DFT results

intermetallic NbPt9Zn2 in P4/mmm, neutral vacancy on the Pt sublattice (V_Pt) (site 2 of 4), 24-atom cell, chemical potentials of the pure elements / DFT (r2SCAN) / defect formation energy 1.26 eV
Nb3Se4 (niobium selenide) in P6_3/m, Rh on the Nb site (Rh_Nb), 1 out of 12 / PET-OMat-S (machine-learned potential) / ΔE_sub 1.64 eV
intermetallic NbCo2Al3 in P4/mmm, neutral Nb-on-Al antisite (Nb_Al) (8-fold site), periodic cell with 24 atoms / hybrid DFT (HSE06) / average DOS within approximately ±0.4 eV of the Fermi level 0.395 states/eV per atom
intermetallic Ti2Ni in Fd-3m, vanadium on the Ti site (6-fold site), 1 out of 16 / SevenNet-l3i5 (machine-learned potential) / ΔE_sub 0.36 eV
intermetallic PtPd3In4 in R-3m / DFT (r2SCAN) / average DOS within approximately ±0.4 eV of the Fermi level 0.341 states/eV per atom
TiIrO4 (titanium iridium oxide), (110) slab, thickness ≈ 9 Å, indexed as {100} in the underlying tetragonal cell / TM / average DOS within approximately ±0.2 eV of the Fermi level 0.525 states/eV per atom
intermetallic ZrFeCo4 in F-43m / DFT (PBEsol) / V/N 12.2 Å³/atom
RuWO5 (ruthenium tungsten oxide) in Amm2 / DFT (r2SCAN) / average DOS within approximately ±0.4 eV of the Fermi level 0.237 states/eV per atom